Calculated properties

Compound & Symmetry & System & Method & Remark & Result \\
\hline
SnZn2Se3S & Cm, No. 8 & - & GGA-PBEsol & - & calculated VBM–CBM gap 0.5 eV \\
Cd3PbSe2TeS & Fmm2, No. 42 & - & HSE & - & mean interatomic distance between sulfur and its 4 nearest neighbouring atoms 2.645 angstrom \\
In2PtIrMg4 & P-6m2, No. 187 & (11-20) face, 9.2 Å thick film & r²SCAN & - & mean NN distance 2.684 angstrom; z_max − z_min of the slab's atomic positions 7.794 angstrom; shortest interatomic distance 2.599 angstrom \\
Zr6N7Br & P1, No. 1 & pair in the close arrangement & GGA-PBEsol & doubtful: the cells may differ in a second way, such as a distortion that only some of them made, so their differences needn't come from the stated change & pair interaction energy E_int (negative values indicate attraction) -6.644 eV \\
Ga3P2As & C2/m & neutral P interstitial, 36-atom cell, from the pure elements & GGA-PBEsol & - & ΔE_f 2.5 eV \\
AlFe2 & I4/mmm, No. 139 & (110) face, 10.1 Å thick film & GGA-PBEsol & - & calculated VBM–CBM gap 0.0 eV \\
Mo2N3 & Cm, No. 8 & (010) face, 12.8 Å thick film & HISS & - & calculated VBM–CBM gap 0.2 eV \\
TlRbC2O6 & R-3, No. 148 & neutral Rb vacancy, pure-element reservoirs, 40-atom supercell & PET-OMat-S (machine-learned potential) & - & ΔE_f 4.4 eV \\